{"compound": "Al(CH₃CH(CH₂)CH₃)2F adsorbed on the Al-terminated Ni₂Al₃(101̄1) surface", "method": "detailed balance with unit sticking on rev-vdW-DF2", "remark": "this method missed its lab check on binding energies", "log10 of the thermal desorption rate constant k_des in s⁻¹ at 200 °C": -3.9, "log10 of the thermal desorption rate constant k_des in s⁻¹ at 300 °C": 0.1, "log10 of the thermal desorption rate constant k_des in s⁻¹ at 400 °C": 2.8}